## La2MnAu3Ge4 [P-4m2], neutral Ge-on-Au antisite (4-fold site), 30-atom cell, from the pure elements
r²SCAN results
defect formation enthalpy ΔHf: 1.60 eV

## TaHfB4 [P6/mmm], neutral antisite Hf on the Ta sublattice (Hf_Ta), 54-atom cell, from the pure elements
GAM results
remark: doubtful: it includes the strain energy of another functional's geometry
defect formation enthalpy ΔHf: -0.72 eV

## ZrRb2Br6 [I4/m], neutral vacant Br site (Va_Br) (5-fold site), 36-atom cell, from the pure elements
r²SCAN results
defect formation enthalpy ΔHf: 3.37 eV

## Sn4Mg2Sr [P-1], neutral vacant Mg site (Va_Mg), 28-atom cell, from the pure elements
HSE results
remark: doubtful: it includes the strain energy of another functional's geometry
defect formation enthalpy ΔHf: 0.59 eV

## Zn11Ca [I41/amd], neutral vacant Zn site (Va_Zn) (site 1 of 3), 24-atom cell, Ca-rich
r²SCAN results
defect formation enthalpy ΔHf: 0.49 eV

## YScAgCu [P4mm], neutral Ag-on-Y antisite, 32-atom cell, from the pure elements
optB86b-vdW results
remark: doubtful: it includes the strain energy of another functional's geometry
defect formation enthalpy ΔHf: 0.68 eV

## TaZr2HfSe8 [P2/m], neutral vacant Zr site (Va_Zr) (site 2 of 2), 24-atom cell, from the pure elements
HSE results
remark: doubtful: it includes the strain energy of another functional's geometry
defect formation enthalpy ΔHf: 7.06 eV

## Al5Ni2Ti [I4/mmm], neutral interstitial He atom (He_i), 32-atom cell, from the pure elements
GGA-PBEsol results
defect formation enthalpy ΔHf: 4.81 eV

## TiAgCu4 [F-43m], neutral Cu vacancy, 24-atom cell, from the pure elements
GGA-PBEsol results
defect formation enthalpy ΔHf: 1.05 eV

## GaB2As2Sb [Cm], neutral vacant As site (Va_As), 30-atom cell, from the pure elements
r2SCAN+SOC results
remark: doubtful: it includes the strain energy of another functional's geometry
defect formation enthalpy ΔHf: 0.46 eV

## InNiSc2 [P4/mmm], neutral interstitial Sc (Sc_i), 32-atom cell, from the pure elements
GGA-PBEsol results
defect formation enthalpy ΔHf: 3.34 eV

## Ti3HfC2 [P63/mmc], neutral interstitial N atom (N_i), 48-atom cell, from the pure elements
GGA-PBEsol results
defect formation enthalpy ΔHf: -3.89 eV